Computed values

MACE-MPA-0 (machine-learned potential) gives the Nb-Fe-Bi compound Nb6FeBi2 (P-62m, #189) a cell volume per atom of 18.9 Å³ per atom.